Calculated properties

With HSE06, we obtain for interstitial oxygen close to the interface of o-HfO2(100) with amorphous SiO2 (on the a-SiO2 side, 1.2 Å from interface 1, bonds: 2 O at charge +2, 1 Hf and 1 Si at charge -2) (remark: one site in one model; includes a wider rearrangement of the stack; the defect moves or rebonds away from this site; its depth differs with its charge; this method missed its lab check; includes rebonding) a vertical level above valence band of orthorhombic HfO2 (charge +1 to 0) of 5.56 eV, a relaxation energy after the vertical transition (charge +1 to 0) of 3.77 eV and a mass-weighted displacement ΔQ between the charge states (+1/0) of 16.6 amu^½ Å.